BeCdSnO₄ (I4̄)
functional: HSE06
volume: 13.5 Å^3/atom

B₂Al₃As₄Sb (Imm2)
functional: LAK
volume: 20.8 Å^3/atom

ordered Ga₀.₂Al₀.₈P₀.₄As₀.₆ (I4̄m2)
functional: r²SCAN+D3(BJ)
volume: 21.6 Å^3/atom

CoNi₂ (C2/m), -1% uniaxial strain along [010]
functional: MEAM (force field)
volume: 11.0 Å^3/atom